Computed values

Formula  Symmetry  Case  Theory  Remark  Result
NiRh2Ti3  P-3m1  on the lattice of NiRh2Al3  DFT-r2SCAN  -  electronic DOS in a window of about ±0.2 eV centered on the Fermi energy 0.999 states/eV per atom
Pt2 Sm1 Zn2  P4/mmm  -  DFT-r2SCAN  doubtful: the run may have ended in a false, metastable or unconverged electronic or spin state  electronic DOS in a window of about ±0.2 eV centered on the Fermi energy 1.302 states/eV per atom; spin polarisation near the Fermi level 71.13 %
Al6 Mo1 Nb1  P4/mmm  [001] axis strained uniaxially by -3%  optB88-vdW  -  electronic DOS in a window of about ±0.2 eV centered on the Fermi energy 0.517 states/eV per atom; energy difference ΔE with respect to the unstrained lattice 9.967 meV/atom; σ_uniaxial (tensile > 0) -7.007 GPa
ordered Mg0.25Zn0.75Pt  I4/mmm  -1.2% (100) biaxial strain  DFT-PBEsol  -  electronic DOS in a window of about ±0.2 eV centered on the Fermi energy 0.219 states/eV per atom; energy difference ΔE with respect to the unstrained lattice 3.351 meV/atom; ⟨σ_∥⟩ (tension positive) -3.089 GPa